Computed values

r²SCAN run on Ni3Sn4 [C2/m], (510) surface, no spin finished: surface energy γ = 1.05 J/m²
r²SCAN run on VPd5 [Cmmm] finished: magnetization M = 0.00 Bohr magnetons per atom
r²SCAN+U+rVV10 run on Ni2PdSnO5 [Cm] finished: magnetization M = 0.00 Bohr magnetons per atom
r²SCAN run on Mn2FeIr(100) surface [P4/mmm] finished: surface energy γ = 2.39 J/m²
r²SCAN run on Ir3O5 [Pmmm] finished: formation energy per atom = -0.48 eV/atom
r²SCAN run on MnCoNi2Si2 [P-3m1] finished: stabilisation energy of spiral magnetic order with respect to the lowest-energy collinear order = 0.0 meV per magnetic atom, magnitude of the spin-spiral wave vector q = 0 ° per nm, angular deviation δθ from collinearity for the nearest twisted spin pair in the magnetic spiral = 0.00 deg
r²SCAN+rVV10 run on Y2RuO7 [C2/m] finished: cell volume per atom = 13.7 Å3/atom
PBEsol+DMFT at 600 K with a fixed double counting run on V2Te3 [C2/m], double counting: fixed, bands: pbesol, kelvin: 600 finished: magnetic-ion character at the poorer band edge in DMFT, set to 0 if gapless or if a wide band determines the gap = 0.00 %
r²SCAN+U run on Sr2LaFe3O9 [P-3c1] finished: cell volume per atom = 11.7 Å3/atom
r²SCAN run on Mg2SiO4 [P-42_1m] finished: bulk modulus B0 = 91 GPa; vs observed: Mg2SiO4 (olivine, Pnma): bulk modulus = 129 GPa (298 K)
r²SCAN+rVV10 run on Mg2Sc2Se5 [C2/m] finished: crystal density = 4.39 g/cm^3, energy relative to the most stable decomposition products = 24 meV per atom, E_coh = 4.57 eV/atom
r²SCAN+U run on BaFe4O7 [P-31c] finished: magnetization M = 0.00 Bohr magnetons per atom
r²SCAN run on Li4Fe3CoAs4 [P-42m] finished: largest site-resolved magnetic moment = 3.04 Bohr magnetons, μ_0M_s = 0.06 T, magnitude of the spin polarization at the Fermi level = 99 %
HSE run on ordered ReBr0.5Cl3.5 [P2_1/c] finished: theoretical Eg = 2.44 eV
r²SCAN+rVV10 run on Cu3SnO4 [P21/c] finished: cell volume per atom = 11.6 Å3/atom
r²SCAN run on LiMgTi4V2N8 [C222] finished: theoretical Eg = 0.00 eV